HSE06 run on Ge4Se3S (space group P-1), point defect Br_Se, ordered alloy, Wyckoff site 2i with 3 Ge neighbors at an average distance of 2.56 Å, chemical potentials of the pure elements (remark: not checked against measurements) finished: formation energy with the Fermi level at midgap = 0.34 eV, most stable charge state with the Fermi level at midgap = 1 e, energy of formation for net charge +1 with the electron chemical potential at the VBM = -0.39 eV, energy of formation for net charge -1 with the electron chemical potential at the VBM = 2.39 eV
RPBE on rescaled rev-vdW-DF2 geometries run on one Nb-for-Si substitution 1.5 Å deep in IrSi(011) with Si termination, axis convention b < a < c (remark: the same calculation in rev-vdW-DF2 missed its lab check on pure metals; a whole plane shifted sideways, so it may depend on the slab's size) finished: substitution energy of Nb for Si relative to bulk Nb and bulk Si = 1.17 eV
PBEsol run on Q³ α-cristobalite SiO2(101) surface (4.9 SiOH nm⁻²), band of the bend of OH bonded to Si (mixed with the Si-O stretch of OH bonded to Si; motion of the slab's own bonds; 2 modes per cell) at the reacting site before the step O-H* + HfCl4 → O-HfCl3* + HCl, cell area 1.6 nm² (remark: not checked against measurements; rough, from few k-points) finished: absolute IR intensity A per cell (E ∥ surface, both directions summed) = 210 km/mol
r²SCAN+rVV10 run on clean Ir(111) surface, band of the twist of SiH2 bonded to three Ir (one mode per cell) at the reacting site before the step SiH3* → SiH2* + H* (earlier: SiH4 dissociates at its bond to H), cell area 1.0 nm² (remark: such values missed their lab check in r2SCAN+rVV10; one H had left the Si atom beforehand, which the equation doesn't show) finished: harmonic normal-mode frequency = 504 cm⁻¹, harmonic band position after H → D exchange = 357 cm⁻¹
harmonic transition-state theory on RPBE//rev-vdW-DF2 run on reaction Cu(hfac)(cod)* → Cu(cod)* + hfac* on Al-terminated θ-CuAl2(001) precovered with 21.9 Cu per nm², 1.83 nm² cell, cod: 1,5-cyclooctadiene, hfac: hexafluoroacetylacetonate (remark: the surface itself rearranges; the layer rearranges into a lower form than its reference; an adsorbed state may be short-lived; it may split as it lands; the saddle has no imaginary mode on a rigid slab; counts from the reactant's rearranged layer; the layer is metastable; an earlier saddle may be higher; may be too fast, as any rise to the separated fragments isn't counted; the reactant is unbound in this method, so this means little) finished: log10 of the forward rate constant in s⁻¹ at 200 °C = 9.4, log10 of the forward rate constant in s⁻¹ at 300 °C = 9.9, log10 of the forward rate constant in s⁻¹ at 400 °C = 10.2
LAK on r²SCAN geometries run on amorphous 1:3:6 indium-gallium-zinc oxide, Zn atom (bonded to 4 O; 2.60 Å from the defect) at an O vacancy with one H 2.9 Å away (charge -1; as H on metal; the missing O was bonded to 1 Ga and 3 Zn; the metals nearest to the vacant site are Zn at 1.7 Å, Ga at 1.7 Å, Zn at 1.7 Å, Zn at 2.6 Å and Zn at 2.9 Å) (remark: such values missed their lab check; a learned potential made the glass; metals trap two of the electrons, and in HSE06 such forms are almost never as stable as charge +1) finished: zinc-67 quadrupolar coupling C_Q = 27.4 MHz
transition-state theory on RPBE with r²SCAN+rVV10's prefactor run on isolated Ni adatom on Au(111) at an A step (square microfacet) (remark: the same calculation in r2SCAN+rVV10 missed its lab check on barriers; the prefactor is assumed, and may be tenfold off; only a scale, as the barrier is under 3 kT) finished: step-down rate per path via exchange with a step-edge atom at 25 °C = 4.5e+11 s⁻¹, step-down rate per path via exchange with a step-edge atom at 100 °C = 5.9e+11 s⁻¹, step-down rate per path via exchange with a step-edge atom at 250 °C = 8.1e+11 s⁻¹, step-down rate per path via exchange with a step-edge atom at 400 °C = 9.6e+11 s⁻¹
ωB97M-V/SMD//B3LYP-D4 with 12 explicit outer waters and a learned potential's vibrations run on aqueous conversion of [Bi(C2H4NO2)2(H2O)4]⁺ (square antiprismatic, singlet, ligand bound by 2 amine N and 2 carboxyl O) to [Bi(C2H4NO2)(C2H5NO2)(OH)(H2O)3]⁺ (pentagonal bipyramidal, singlet, ligand bound by 1 amine N and 2 carboxyl O, protonated at amine N), balanced by liquid water; ligand, in any protonation state: glycinate (remark: not checked against measurements; unsure by about 10 kJ/mol) finished: standard free energy change ΔG° at 25 °C = 12.0 kJ/mol
r²SCAN+rVV10//rev-vdW-DF2 run on the reaction SiH2I2* → SiH2I* + I* on Si-terminated tetragonal MoSi2(112) precovered with 9.7 CO per nm², 1.24 nm² cell (remark: the same calculation in rev-vdW-DF2 missed its lab check on clean surfaces' barriers; the layer has a lower arrangement that the search missed; the barrier may be too high, as the path starts above the reactants' lowest state; the surface itself rearranges; counts from the reactant's rearranged layer; the top may be too high, as its layer is in a higher form than the reactant's; may include a further rebuilding of the surface; it binds differently on the clean surface) finished: coverage-induced shift of the transition-state energy from its clean-surface value, both relative to the gas phase = 2.00 eV
r²SCAN+rVV10 run on pristine rutile TiO2(110), ligand transfer O* + SF4 → O-SF3* + F*, which hands F to a top Ti atom (originally bonded to 5 O), 1.15 nm² surface cell (remark: not checked against measurements; sensitive to the slab's thickness) finished: E_ads before reaction (negative = bound) = -0.89 eV, reaction energy with the separated reactants as the zero of energy = -1.55 eV
LAK on r²SCAN geometries run on amorphous gallium zinc oxide with an atomic Ga:Zn ratio of 1:2, H atom (neighbours Zn at 1.68 Å (which has 3 O), Zn at 1.69 Å (3 O); nearest O at 2.70 and 2.91 Å) at an O vacancy holding two H (charge +2; as one H on metal and a hydroxyl; the missing O was bonded to 4 Zn; nearest metals Zn at 1.8 Å, Zn at 1.9 Å, Zn at 2.1 Å, Zn at 2.4 Å and Zn at 3.4 Å) (remark: such values missed their lab check, which had only other elements; a learned potential made the glass) finished: nuclear quadrupole coupling constant C_Q of ²H = 0.052 MHz, electric field gradient asymmetry parameter = 0.70
HSE06 on r²SCAN geometries run on GaN (space group P6_3mc), sodium on the gallium site at the undissociated basal-plane screw dislocation, Burgers vector 1/3⟨11-20⟩, line along ⟨11-20⟩, core structure: shuffle set, in the middle of a six-membered ring, one defect per 12.7 Å of line (remark: not checked against measurements) finished: thermodynamically stable defect charge state at the core, midgap Fermi level = -2 e, most stable charge state in the bulk with the Fermi level at mid-gap = -2 e, charge transition level ε(0/-1) at the dislocation core, relative to the bulk VBM = 1.04 eV, charge transition level ε(-1/-2) at the dislocation core, relative to the bulk VBM = 1.55 eV, bulk defect level (+1/0) above Ev = 0.53 eV, bulk defect level (0/-1) above Ev = 0.88 eV
HSE06 ΔSCF on r²SCAN geometries run on tetragonal SnO, F_O-In_Sn associate, charge 0, atom: In with 3 O at 2.30 to 2.44 Å and 1 F at 2.51 Å, part of the defect (remark: such values missed their lab check, which had only other elements) finished: In 3d XPS chemical shift vs. In on the Sn site (q = -1) = 0.37 eV
PBEsol on HSE06 geometries run on α-Al2O3 (space group R-3c), Ca_Al-Si_Al associate, charge +2, spin 1, about C1 symmetry, nucleus: O with 3 Al at 1.86 to 1.93 Å and 1 Ca at 2.14 Å, 2.15 Å from the atom with the most spin finished: isotropic ¹⁷O HFCC = -21.6 MHz, uniaxial hyperfine constant b of the oxygen-17 nucleus (A∥ = a + 2b) = -27.2 MHz, ¹⁷O NQCC = -4.36 MHz, net spin within the atom's Voronoi cell = 0.337 electrons
rev-vdW-DF2//r²SCAN+rVV10 run on bare Rh(100) following iodine adsorption, 0.9 × 10¹⁴ cm⁻² I added, reaction I(g) → I(surface), 1.15 nm² surface cell (remark: r2SCAN+rVV10 missed its lab check) finished: mean reaction energy between zero coverage and this coverage = -3.82 eV
r2SCAN run on Pt on Ta's site in amorphous TaB2, mean over sites (remark: not checked against measurements; a learned potential made the glass; some hops differ from the host atom's; only 2 sites gave a value; sites were chosen for an easy hop of the host's atom) finished: attractive interaction energy with a neighbouring Ta vacancy (negative if repulsive) = 0.19 eV, activation energy of the vacancy hop relative to that of Ta itself (difference in barriers minus vacancy binding) = -1.80 eV
LAK on r²SCAN geometries run on amorphous gallium zinc oxide with an atomic Ga:Zn ratio of 1:1, Ga atom (bonded to 4 O; 3.24 Å from the defect) at an O vacancy holding one H (charge +1; as H on metal; the missing O was bonded to 1 Ga and 2 Zn; nearest metals Zn at 2.0 Å, Ga at 2.1 Å, Zn at 2.3 Å, Ga at 2.9 Å and Ga at 3.2 Å) (remark: such values missed their lab check; a learned potential made the glass; the sign means little, as η is near 1) finished: ⁷¹Ga C_Q = -12.0 MHz
DD-RSH-CAM run on GaAl3P4 (space group P-43m), point defect N_i, chemically ordered alloy (remark: a lower state may be missing; this method missed its lab check on levels) finished: emission FWHM at 300 K for hole capture in charge state -1 = 0.47 eV
DD-PBE0 on HSE06 geometries run on wurtzite ZnO, Ag_Zn-V_O associate, charge 0, spin 1/2, about Cs symmetry, nucleus: Zn with 3 O at 1.93 to 1.94 Å, 2.79 Å from the atom with the most spin (remark: this charge is never the stable one) finished: ⁶⁷Zn quadrupolar coupling constant CQ = 39.4 MHz, net spin within the atom's Voronoi cell = 0.124 electrons
r2SCAN run on amorphous gallium zinc oxide with an atomic Ga:Zn ratio of 1:5, Zn atom (bonded to 4 O; 2.81 Å from the defect) at interstitial H (charge -1; as H on metal; nearest metals Zn at 1.5 Å, Zn at 2.0 Å, Zn at 2.7 Å, Zn at 2.8 Å and Zn at 3.0 Å) (remark: not checked against measurements; a learned potential made the glass; usually not the lowest form at this charge; without the cell's charged background, about 0.2 eV higher per unit of positive charge; with the core hole its sign may differ) finished: Zn 1s binding energy shift in the initial-state approximation, relative to the Zn mean in the pristine film = 0.00 eV, initial-state zinc 1s core-electron binding energy minus that of the same atom without the defect = 0.11 eV
r²SCAN+rVV10 run on shorted SrRuO3(001)/PbTiO3(001)/SrRuO3(001) MFM stack (tetragonal P4mm ferroelectric, RuO2 electrode termination), 17 cation planes thick, ending in PbO, cubic perovskite SrRuO3 strained to fit the film, abrupt single-domain model, with La in place of all the outermost cations at its top interface, polarized away from the top interface, reached by spontaneous reversal from the opposite polarity, planes counted from the interface that the polarization points away from (remark: not checked against measurements) finished: average cation charge from Bader analysis in cation layer 1 = 2.16 e, average cation charge from Bader analysis in cation layer 2 = 2.31 e, average cation charge from Bader analysis in cation layer 3 = 1.43 e, average cation charge from Bader analysis in cation layer 4 = 2.30 e, average cation charge from Bader analysis in cation layer 5 = 1.43 e, average cation charge from Bader analysis in cation layer 6 = 2.30 e
LAK on r²SCAN geometries run on amorphous Ga-Zn oxide (Ga:Zn = 2:1), Zn atom (bonded to 4 O; 2.44 Å from the defect) at interstitial H (charge -1; as a hydroxyl; nearest metals Ga at 2.4 Å, Zn at 2.4 Å, Zn at 2.5 Å, Ga at 3.0 Å and Ga at 3.4 Å) (remark: such values missed their lab check; a learned potential made the glass; metals trap two of the electrons; includes a lasting rearrangement of the glass) finished: zinc-67 quadrupolar coupling C_Q = -19.0 MHz
r2SCAN run on amorphous indium gallium oxide with an atomic In:Ga ratio of 1:5, Ga atom (bonded to 5 O; 3.94 Å from the defect) at an O vacancy holding two H (charge 0; as two H on metals; the missing O was bonded to 3 Ga; nearest metals Ga at 1.9 Å, Ga at 2.0 Å, Ga at 2.1 Å, Ga at 3.7 Å and Ga at 3.9 Å) (remark: not checked against measurements; a learned potential made the glass; with the core hole its sign may differ) finished: Ga 1s binding energy shift in the initial-state approximation, relative to the Ga mean in the pristine film = 0.06 eV, initial-state gallium 1s core-electron binding energy minus that of the same atom without the defect = 0.08 eV
r²SCAN-D4//ωB97X-D3(BJ) run on exit-channel complex of the gas-phase Ni(CH2CHCH2)2 + GeH4 → NiH(CH2CHCH2) + GeH3CH2CHCH2 ligand exchange, S = 0 (remark: not checked against measurements) finished: enthalpy relative to the separated reactants at 298 K = 2.2 kJ/mol
HSE06 on r²SCAN geometries run on SiC (space group F-43m), N_Si substitutional defect at a 30° Shockley partial with Si core, Burgers vector 1/6⟨112⟩, line along ⟨110⟩, glide plane (111), core structure: glide set, with its core atoms paired along the line, one defect per 12.3 Å of line (remark: the same calculation in r2SCAN missed its lab check in Si) finished: defect–dislocation interaction energy, attraction counted as positive, Fermi energy 0.77 eV above the valence band edge = 2.89 eV, defect–dislocation interaction energy, attraction counted as positive, Fermi energy 2.23 eV above the valence band edge = 3.52 eV
optB86b-vdW on r²SCAN geometries run on Ni3Si (space group Pm-3m), point defect Ir_i (remark: not checked against measurements; it pushes an atom of Ni off its site) finished: E_sol(Ir) vs. bulk Ir = 3.65 eV
HSE06 run on wurtzite AlN (space group P6_3mc), Hf_Al-Zr_Al associate, charge 0, spin 1, about Cs symmetry, nucleus: N with 3 Al at 1.89 to 1.90 Å, 1 Hf at 2.10 Å and 1 Zr at 2.79 Å, 2.79 Å from the atom with the most spin (remark: the ground state is unsure) finished: principal component of A(¹⁴N) with the smallest absolute value = -0.87 MHz, ¹⁴N A-tensor eigenvalue of intermediate magnitude = 1.06 MHz, largest-magnitude principal component of the nitrogen-14 hyperfine interaction = 1.32 MHz, part of the ¹⁴N hyperfine constant a_iso due to core-electron spin polarization = -0.65 MHz
rev-vdW-DF2 run on amorphous HfO2 with 6.7 OH per nm², band of the antisymmetric Hf-O stretch of OH bonded to two Hf (the lower in wavenumber of 2 such; one mode per cell) at the reacting site before the step O-HfCl3* + H2O → O-HfCl2(OH)* + HCl (earlier: HfCl4 binds at O-H and loses Cl as HCl), 1.2 nm² cell (remark: not checked against measurements; one small patch, and a learned potential made the glass) finished: IR band intensity per simulation cell (electric field along the surface normal) = 25 km/mol
r2SCAN run on amorphous In-Zn oxide (In:Zn = 2:1), In atom (bonded to 6 O; 2.61 Å from the defect) at interstitial H (charge -1; as a hydroxyl; nearest metals Zn at 2.4 Å, In at 2.6 Å, In at 2.7 Å, Zn at 2.8 Å and In at 2.9 Å) (remark: such values missed their lab check, which had only other elements; a learned potential made the glass; it may ionize in a larger cell; metals trap two of the electrons, and in HSE06 such forms are almost never as stable as charge +1; includes a lasting rearrangement of the glass) finished: ¹¹⁵In quadrupolar coupling constant C_Q = -154 MHz, electric field gradient asymmetry parameter = 0.86
HSE06 on r²SCAN geometries run on interstitially incorporated Pt in amorphous Si2N2O, Fermi level at the middle of the band gap (remark: not checked against measurements; a learned potential made the glass; the guest binds to a flaw of the glass in some cells) finished: lowest-energy charge state = 0.00 e
DD-RSH-CAM run on InAl3P4 (space group P-43m), interstitial Ag, an ordered alloy (remark: a lower state may be missing; less sure for a partly filled d or f shell; a charge may not be stable; this method missed its lab check) finished: (+/−) CTL above the VBM = 2.45 eV, (+/−) CTL below the CBM = 0.10 eV
HSE06 ΔSCF on r²SCAN+rVV10 geometries run on bare InP(110), Cl atom (bonded to Si, and to In of the surface) of intact adsorbed SiMe3Cl, coverage 0.68 per nm² (remark: its lab check passed, but had no case like this) finished: EB(Cl 2p3/2) (adsorbate-free surface E_vac = 0, calibrated to one experimental line) = 204.86 eV